Calculated properties

Calculations on NiIrGe2 in P21/c (-2.25% biaxial strain in the (001) plane, other dimensions held) with r²SCAN yield an average DOS within approximately ±0.4 eV of the Fermi level of 0.296 states/eV per atom, an E(ε) − E(0) of 17.74 meV atom⁻¹ and an avg. in-plane stress (+ = tension) of -9.064 GPa. Calculations on Ti6NbAl5 in Cmmm (+2.4% biaxial strain in the (010) plane, other dimensions held) with r²SCAN (remark: doubtful: the average over energy may be far from the value at the Fermi level itself, and can even change the other way) yield an average DOS within approximately ±0.4 eV of the Fermi level of 0.824 states/eV per atom.